crystal  case  method  fraction of the surface covered by the molecules' van der Waals spheres  diameter of the widest opening [Å]  mean height of the molecules' top atoms above the surface [Å]
clean Ru(0001)  inhibitor layer of trimethylamine (bound by NMe3 → C3H8N* + ½ H2), 1.57 nm² cell, 0.6 molecules per nm²  r2SCAN+rVV10  0.18  9.8  4.0